chlorinated monoclinic-phase HfO2(-111), 2.3 nm⁻² terminal Cl plus 6.9 nm⁻² bridging Cl, recoil ejection of HfCl from the surface, outward-normal kick to the whole HfCl group incl. shared ligands, 6 Hf-O, 1 Hf-Cl and 1 Cl-Hf bonds to the surface, Hf 2.88 Å below the highest atom, 1.31 nm² cell, 0 K, one trajectory, 15.58 eV recoil / r2SCAN molecular dynamics (remark: may be off, as the trajectory didn't conserve energy well) / potential energy gained by the system at time 344.68 fs 11.33 eV / potential energy gained by the system at time 392.68 fs 11.53 eV
Si(111), with one H on each top Si atom, then modified (added HCl: 1.7 per nm²), recoil ejection of H from the surface, kick along the outward normal to the H atom, which has 1 H-Si bond to the surface and is outermost, 1.15 nm² cell at 0 K, one trajectory after a recoil of 4.131 eV / r2SCAN molecular dynamics / potential energy gained by the system at time 1.98 fs 0.81 eV / potential energy gained by the system at time 4.34 fs 2.10 eV / potential energy gained by the system at time 7.51 fs 3.00 eV / potential energy gained by the system at time 11.71 fs 3.40 eV / potential energy gained by the system at time 18.8 fs 3.65 eV
monolayer WS2, one impact of a neutral 15 eV Ar atom, normal incidence, on a line 0.49 Å from S at the top and 1.42 Å from W 1.6 Å below the top, slab at 0 K, depth measured down from the highest host atom, negative above it / r2SCAN molecular dynamics (remark: one trajectory, not a mean) / potential energy gained by the system at time 1.3 fs -0.01 eV / potential energy gained by the system at time 8.9 fs 0.10 eV / potential energy gained by the system at time 16.7 fs 1.11 eV / potential energy gained by the system at time 25.1 fs 5.30 eV / potential energy gained by the system at time 29.3 fs 7.35 eV / potential energy gained by the system at time 42.4 fs 11.00 eV
α-cristobalite SiO2(101), 4.9 nm⁻² F, + 0.6 nm⁻² HF, recoil ejection of OH from the surface, 8.219 eV center-of-mass recoil of OH along the outward normal, with its O atom 0.61 Å below the highest atom and 1 O-Si bond to the substrate, cell area 1.63 nm², T = 0 K, one trajectory / r2SCAN molecular dynamics / potential energy gained by the system at time 95.81 fs 6.75 eV / potential energy gained by the system at time 122.81 fs 6.54 eV